Simulation summary

| crystal | space group | method | result |
|---|---|---|---|
| Al₄Ag₃MgCa₂ | P-4m2 | r2SCAN | C_abs/V of a small sphere in water (400–700 nm) 27 μm²/μm³; C_abs/V of a small sphere in water (700–1350 nm) 3.8 μm²/μm³ |
| PdPtCu2 | Cmmm | r2SCAN | closest Pd–Cu contact distance 2.62 Å; closest Pt–Cu contact distance 2.62 Å |